Simulation summary

Compound & Space group & Case & Theory & Calculated min. direct gap [eV] \\
\hline
trigonal TiPtS₃Se & No. 156 & biaxially strained by +1.6% in the (0001) plane, cell otherwise fixed & HISS+SOC & 0.968 \\